First-principles data

We ran DFT-r2SCAN on lithium hexafluorotitanate (space group P-31m) (strained +3.38% in shear between [0001] and [1-100]) and found that its average nearest-neighbour interatomic distance is 1.897 Å, its distance from lithium to the closest atom in its first coordination shell is 1.963 Å and its longest Li bond length in the first coordination shell is 2.061 Å.